Computed values

m-hafnia, C-on-O substitution, O sublattice position coordinated by 3 Hf atoms, mean separation 2.08 Å, total spin magnetization 1 μB (charge state +3), 0 μB (charge state +2) / DD-r²SCAN (remark: it has rearranged away from the named sites; one charge is never the lowest (negative U); the spin is unsure; such values missed their lab check) / photoluminescence linewidth at 0 K for recombination of a conduction-band electron with the defect in charge state +3: 0.54 eV